DFT results

Be (space group Im-3m) was studied in AM05, where its average DOS within approximately ±0.2 eV of the Fermi level equals 0.109 states/eV per atom.

An atomically thin sheet of NbS2 was studied in r²SCAN+rVV10, where its average DOS within approximately ±0.2 eV of the Fermi level equals 0.877 states/eV per atom and its average in-plane Young's modulus of the sheet equals 92.46 N/m.

Within PBE, CrWN2 (space group Pmm2, No. 25) is found to have an average DOS within approximately ±0.2 eV of the Fermi level of 0.644 states/eV per atom and a mean Fermi velocity ⟨vF⟩ of 3.277 10⁵ m/s.

Within LDA, ZrWS4 (space group P2/m, No. 10) is found to have an average DOS within approximately ±0.2 eV of the Fermi level of 0.579 states/eV per atom.